1. Mo$_2$Re$_2$S$_5$TeSe$_2$ in Pm: r2SCAN+D3(BJ) minimum first-shell distance around Mo 2.384 Å, first-shell Mo bond distance (max.) 2.732 Å
2. MoSe2 in C2/m: r2SCAN+rVV10 minimum first-shell distance around Mo 2.501 Å, first-shell Mo bond distance (max.) 2.799 Å
3. Mo2S3 in P21/m: r2SCAN meta-GGA minimum first-shell distance around Mo 2.321 Å, first-shell Mo bond distance (max.) 2.831 Å